DFT-r2SCAN gives Hf$_2$NbAl(1 1 0) surface (Fm$\bar{3}$m) a surface energy γ of 1.97 J/m^2.

diffusion Monte Carlo on cohesion (with LDA's fixed nodes) predicts that olivine-type Mg2SiS4 (Pnma) has a DMC cohesive energy of 4.17 eV/atom.

DFT-r2SCAN gives NaAgAl$_2$Se$_4$ (I$\bar{4}$) a magnetic moment per atom of 0.00 Bohr magnetons per atom.

r2SCAN+rVV10 gives wurtzite zinc oxide an enthalpy of formation of -1.67 eV/atom. When it is measured, the formation enthalpy is -348 kJ/mol (zincite, 298 K).